DFT results

formula, space group, method, remark, alloy formation enthalpy from the Pm-3m parent compounds AlF3 and AlCl3 [meV/atom]
Al2Cl3F3, Fmmm, vdW-DF-cx, doubtful: it includes the strain energy of another functional's geometry, 78.45